Computed values

Task: estimate the GFN1-xTB (tight binding) result for IrCoNi2Si4 (space group Pm) (remark: doubtful: it relaxed to a cell whose proportions differ from the given one's by over 8%; without LO-TO splitting).
Answer: maximum zone-center phonon frequency (no LO-TO splitting) 370 cm⁻¹

Q: What does r²SCAN give for fluorite-type PtAl2 (space group Fm-3m) (remark: without LO-TO splitting)?
A: The maximum zone-center phonon frequency (no LO-TO splitting) is 302 cm⁻¹.